First-principles data

rev-vdW-DF2 run on a 6-atom Sn cluster on hydroxylated α-Al2O3(0001), with 15.3 bridging OH per nm², lowest form found, unreacted with the surface (remark: the same calculation in r2SCAN+rVV10 missed its lab check) finished: binding energy per atom against isolated adatoms (positive if bound) = 1.56 eV, energy to split into adsorbed clusters of 4 and 2 atoms = 2.20 eV, energy to split into adsorbed clusters of 3 and 3 atoms = 3.66 eV
PBEsol run on Al_5/β-Mo2N(001) (bare surface), lowest-energy geometry found, no chemical reaction with the support (remark: the same calculation in r2SCAN+rVV10 missed its lab check) finished: binding energy per atom against isolated adatoms (positive if bound) = 0.20 eV, energy to detach one atom as an isolated adatom = 0.30 eV, energy per atom relative to the bulk metal = -0.55 eV, binding energy per atom against free atoms (positive if bound) = 4.36 eV, energy to split into adsorbed clusters of 3 and 2 atoms = 0.56 eV
PBEsol run on cluster of 5 Rh atoms on a single layer of 1T-PtSe2, lowest-energy geometry found, no chemical reaction with the support (remark: the same calculation in r2SCAN+rVV10 missed its lab check; rests on an intact structure that is metastable against reacting with the surface) finished: binding energy per atom against isolated adatoms (positive if bound) = 0.76 eV, energy to detach one atom as an isolated adatom = 1.07 eV, energy per atom relative to the bulk metal = 2.05 eV, binding energy per atom against free atoms (positive if bound) = 4.62 eV
PBEsol run on adsorbed Ir 2-mer on O-modified Ru(0001) (2×2 adlayer, θ = 1/4, hcp threefold sites), putative global minimum, including any reaction with the surface (remark: the same calculation in r2SCAN+rVV10 missed its lab check; it reacts with the surface, and a lower structure may well be missing) finished: binding energy per atom against isolated adatoms (positive if bound) = 1.00 eV, energy per atom relative to the bulk metal = 1.63 eV, binding energy per atom against free atoms (positive if bound) = 6.74 eV
r2SCAN+rVV10 run on 6-atom Cu cluster on CH3-terminated Si(111), with one CH3 per top-layer Si atom, lowest-energy geometry found, no chemical reaction with the support (remark: this method missed its lab check; an atom lies within the surface; includes the cost of raising sunken adatoms to the surface) finished: binding energy per atom against isolated adatoms (positive if bound) = -0.01 eV
r2SCAN+rVV10 run on a 2-atom Pt cluster on bare Ge(100), with buckled dimers (p(2×2)), lowest form found, including any reaction with the surface (remark: this method missed its lab check; an atom lies within the surface; may include a change of the surface itself; it reacts with the surface, and a lower structure may well be missing) finished: binding energy per atom against isolated adatoms (positive if bound) = 0.69 eV
PBEsol run on Ag4 cluster adsorbed on clean TaC(100), lowest-energy geometry found, no chemical reaction with the support (remark: the same calculation in r2SCAN+rVV10 missed its lab check) finished: binding energy per atom against isolated adatoms (positive if bound) = 0.60 eV, energy to detach one atom as an isolated adatom = 1.06 eV, energy per atom relative to the bulk metal = 0.67 eV, binding energy per atom against free atoms (positive if bound) = 2.42 eV, energy to split into adsorbed clusters of 2 and 2 atoms = 1.33 eV
HSE06+D3(BJ)//r2SCAN+rVV10 run on a 2-atom Ti cluster on bare InP(110), lowest form found, including any reaction with the surface (remark: the same calculation in r2SCAN+rVV10 missed its lab check; an atom lies within the surface; it reacts with the surface, and a lower structure may well be missing; the program warned about an electronic state) finished: binding energy per atom against isolated adatoms (positive if bound) = 0.01 eV, binding energy per atom against free atoms (positive if bound) = 4.21 eV
rev-vdW-DF2 run on a 6-atom Cu cluster on monolayer 1T-HfS2, lowest form found, unreacted with the surface (remark: the same calculation in r2SCAN+rVV10 missed its lab check) finished: binding energy per atom against isolated adatoms (positive if bound) = -0.13 eV, energy to detach one atom as an isolated adatom = 0.11 eV, energy per atom relative to the bulk metal = 1.15 eV, binding energy per atom against free atoms (positive if bound) = 2.45 eV, energy to split into adsorbed clusters of 4 and 2 atoms = 0.52 eV, energy to split into adsorbed clusters of 3 and 3 atoms = 0.73 eV
PBEsol run on Mo_4 cluster on β-Si3N4(10-10) with 4.5 NH2 and 4.5 NH groups per nm², lowest-energy geometry found, no chemical reaction with the support (remark: the same calculation in r2SCAN+rVV10 missed its lab check; may include a change of the surface itself; rests on an intact structure that is metastable against reacting with the surface) finished: binding energy per atom against isolated adatoms (positive if bound) = 3.32 eV, energy to detach one atom as an isolated adatom = 4.84 eV, energy per atom relative to the bulk metal = 3.11 eV, binding energy per atom against free atoms (positive if bound) = 4.01 eV, energy to split into adsorbed clusters of 2 and 2 atoms = 3.27 eV
r2SCAN+rVV10 run on Al_4/O-TiN(111) (full O layer on the next N sites), lowest-energy geometry found, no chemical reaction with the support (remark: this method missed its lab check; a larger cell may hold a lower, longer shape; an idealized termination) finished: binding energy per atom against isolated adatoms (positive if bound) = -0.14 eV, energy to detach one atom as an isolated adatom = 0.22 eV, energy per atom relative to the bulk metal = 0.14 eV, binding energy per atom against free atoms (positive if bound) = 3.60 eV, energy to split into adsorbed clusters of 2 and 2 atoms = 0.26 eV
rev-vdW-DF2 run on 3-atom Cu cluster on single-layer hexagonal BN, lowest-energy geometry found, no chemical reaction with the support (remark: the same calculation in r2SCAN+rVV10 missed its lab check) finished: binding energy per atom against isolated adatoms (positive if bound) = 1.18 eV, energy to detach one atom as an isolated adatom = 1.22 eV, energy per atom relative to the bulk metal = 2.06 eV, binding energy per atom against free atoms (positive if bound) = 1.54 eV
PBEsol run on Rh3 cluster adsorbed on clean RuO2(110), lowest-energy geometry found, no chemical reaction with the support (remark: the same calculation in r2SCAN+rVV10 missed its lab check; includes a change of the slab's own moment; the slab's magnetism may be an artefact; its magnetic state differs between methods) finished: binding energy per atom against isolated adatoms (positive if bound) = 0.81 eV, energy to detach one atom as an isolated adatom = 1.27 eV
r2SCAN+rVV10 run on a 3-atom Co cluster on bare cubic TaN(100), distorted, lowest form found, unreacted with the surface (remark: this method missed its lab check; the slab's magnetism may be an artefact; a soft, vacancy-free slab, unlike the real crystal) finished: binding energy per atom against isolated adatoms (positive if bound) = 0.62 eV, energy to detach one atom as an isolated adatom = 0.91 eV, binding energy per atom against free atoms (positive if bound) = 3.50 eV
r2SCAN+rVV10 run on Pd3 cluster adsorbed on clean AlN(10-10), lowest-energy geometry found, no chemical reaction with the support (remark: this method missed its lab check) finished: binding energy per atom against isolated adatoms (positive if bound) = 0.31 eV, energy to detach one atom as an isolated adatom = 0.54 eV, binding energy per atom against free atoms (positive if bound) = 3.36 eV
PBEsol run on Cu_4/ML-MoSe2 (ML = monolayer), lowest-energy geometry found, no chemical reaction with the support (remark: the same calculation in r2SCAN+rVV10 missed its lab check) finished: binding energy per atom against isolated adatoms (positive if bound) = 0.69 eV, energy to detach one atom as an isolated adatom = 1.08 eV, energy per atom relative to the bulk metal = 1.76 eV, binding energy per atom against free atoms (positive if bound) = 2.32 eV, energy to split into adsorbed clusters of 2 and 2 atoms = 1.31 eV
rev-vdW-DF2 run on Ni6 cluster adsorbed on clean MgO(100), lowest-energy geometry found, no chemical reaction with the support (remark: the same calculation in r2SCAN+rVV10 missed its lab check) finished: binding energy per atom against isolated adatoms (positive if bound) = 1.35 eV, energy to detach one atom as an isolated adatom = 1.61 eV, energy per atom relative to the bulk metal = 1.72 eV, energy to split into adsorbed clusters of 4 and 2 atoms = 2.76 eV, energy to split into adsorbed clusters of 3 and 3 atoms = 2.47 eV
RPBE run on a 3-atom Mo cluster on Mo(110), with half a layer of O in threefold hollows (2×1), lowest form found, including any reaction with the surface (remark: the same calculation in r2SCAN+rVV10 missed its lab check; it reacts with the surface, and a lower structure may well be missing) finished: binding energy per atom against isolated adatoms (positive if bound) = 1.12 eV, energy per atom relative to the bulk metal = 0.90 eV, binding energy per atom against free atoms (positive if bound) = 4.75 eV
PBEsol run on 5-atom rhodium nucleus on clean WC(0001) (W-terminated), lowest-energy geometry found, no chemical reaction with the support (remark: the same calculation in r2SCAN+rVV10 missed its lab check; a larger cell may hold a lower, longer shape) finished: binding energy per atom against isolated adatoms (positive if bound) = 0.25 eV, energy to detach one atom as an isolated adatom = 0.30 eV, energy per atom relative to the bulk metal = -0.30 eV, binding energy per atom against free atoms (positive if bound) = 6.98 eV, energy to split into adsorbed clusters of 3 and 2 atoms = 0.55 eV
RPBE run on Pd cluster with 3 atoms on Ta(110), lowest-energy geometry found, no chemical reaction with the support (remark: the same calculation in r2SCAN+rVV10 missed its lab check) finished: binding energy per atom against isolated adatoms (positive if bound) = -0.02 eV, energy to detach one atom as an isolated adatom = 0.00 eV, binding energy per atom against free atoms (positive if bound) = 4.35 eV
r2SCAN+rVV10 run on a 2-atom Cu cluster on α-cristobalite SiO2(101) with 4.9 Cl per nm², lowest form found, unreacted with the surface (remark: this method missed its lab check) finished: binding energy per atom against isolated adatoms (positive if bound) = 1.37 eV, energy to detach one atom as an isolated adatom = 2.75 eV, energy per atom relative to the bulk metal = 2.47 eV, binding energy per atom against free atoms (positive if bound) = 1.67 eV
PBEsol run on Pt3 cluster adsorbed on clean GaAs(110), putative global minimum, including any reaction with the surface (remark: the same calculation in r2SCAN+rVV10 missed its lab check; it reacts with the surface, and a lower structure may well be missing) finished: binding energy per atom against isolated adatoms (positive if bound) = 0.56 eV, energy per atom relative to the bulk metal = 0.22 eV
PBEsol run on supported Ru_3 cluster on W(110) with a half-monolayer (2×1) adlayer of O in 3-fold hollows, putative global minimum, including any reaction with the surface (remark: the same calculation in r2SCAN+rVV10 missed its lab check; it reacts with the surface, and a lower structure may well be missing) finished: binding energy per atom against isolated adatoms (positive if bound) = 0.71 eV, energy per atom relative to the bulk metal = 1.04 eV, binding energy per atom against free atoms (positive if bound) = 6.73 eV
RPBE run on a 4-atom Al cluster on Co(0001), lowest form found, unreacted with the surface (remark: the same calculation in r2SCAN+rVV10 missed its lab check; a larger cell may hold a lower, longer shape) finished: binding energy per atom against isolated adatoms (positive if bound) = 0.33 eV, energy to detach one atom as an isolated adatom = 0.35 eV, energy per atom relative to the bulk metal = -0.29 eV, binding energy per atom against free atoms (positive if bound) = 3.45 eV, energy to split into adsorbed clusters of 2 and 2 atoms = 0.74 eV